We ran DFT-LDA on SSeSn2Te2 (space group P3m1, #156) and found that its density of states within about 0.4 eV of the Fermi level is 0.411 states/eV per atom, its shear modulus (Hill average) is 13.39 GPa, its Young's modulus (Hill average) is 35.88 GPa, its elastic constant C11 is 82.42 GPa, its elastic constant C12 is 43.20 GPa and its elastic constant C13 is 22.22 GPa.
We ran GGA-PBE on AlPdY (space group P31m, #157) and found that its density of states within about 0.4 eV of the Fermi level is 0.664 states/eV per atom.
We ran GGA-PBE on N on the O site in NbO (space group Pm-3m, #221) (1 of 12 replaced) and found that its density of states within about 0.4 eV of the Fermi level is 0.356 states/eV per atom.
When I on the Se site in As2Li2Mg3Se (space group P4/mmm, #123) (1 of 4 replaced) is calculated with GGA-PBEsol, the density of states within about 0.4 eV of the Fermi level is 0.163 states/eV per atom.
We ran GGA-PBEsol on a neutral missing Al atom in A15 AlNb3 (supercell size: 32 atoms) and found that its density of states within about 0.4 eV of the Fermi level is 1.284 states/eV per atom.
We ran r²SCAN on Co on the Cu site in CrCuSe2 (space group R3m, #160) (with 14.3% cobalt) and found that its density of states within about 0.4 eV of the Fermi level is 0.195 states/eV per atom, its spin polarisation near the Fermi level is 48.58 %, its net spin moment of the cell is 23.08 μB and its largest spin moment on one atom is 3.214 μB.
When YAlSi (space group Cmcm) is calculated with GGA-PBEsol, the density of states within about 0.4 eV of the Fermi level is 0.308 states/eV per atom.
We ran GGA-PBE on Cu substituting for Ni (next to 6 Al and 7 Ni) in Ni5Al3 (space group Cmmm) (under -2% of biaxial strain in the (001) plane ({110} on the underlying tetragonal axes), 20% Cu) and found that its density of states within about 0.4 eV of the Fermi level is 0.476 states/eV per atom.
We ran GGA-PBE on C on the N site (next to 2 Mo and 4 Ti) in MoNTi (space group I-4m2, #119) (doped with 25% carbon and biaxially strained by +0.8% in the (001) plane) and found that its density of states within about 0.4 eV of the Fermi level is 0.696 states/eV per atom.
When Pd on the Ni site (6-fold site) in Ge6Hf4Ni7 (space group Im-3m, #229) (with 7.14% palladium) is calculated with rev-vdW-DF2, the density of states within about 0.4 eV of the Fermi level is 0.733 states/eV per atom.
When lautite (AsCuS) (space group Pnma, #62) is calculated with GGA-PBE, the density of states within about 0.4 eV of the Fermi level is 0.079 states/eV per atom.
We ran GGA-PBE on GeRu4Si (space group Pmn2_1, #31) and found that its density of states within about 0.4 eV of the Fermi level is 0.822 states/eV per atom.
When a neutral missing Al atom in AlBMo MAB phase (space group Cmcm, #63) (supercell size: 30 atoms) is calculated with GGA-PBEsol, the density of states within about 0.4 eV of the Fermi level is 0.249 states/eV per atom.
We ran r²SCAN on Zn on the Li site in AsLiMn (space group P4/nmm, #129) (1 of 8 replaced) (remark: doubtful) and found that its density of states within about 0.4 eV of the Fermi level is 0.192 states/eV per atom.
When Nb substituting for Mo in ReMoO6 (space group P4mm) (1 in 4) is calculated with r²SCAN, the density of states within about 0.4 eV of the Fermi level is 0.157 states/eV per atom.
When Sb on the Cu site in CuO2Sn (space group P4mm, #99) (1 of 8 replaced) is calculated with optB88-vdW, the density of states within about 0.4 eV of the Fermi level is 0.236 states/eV per atom.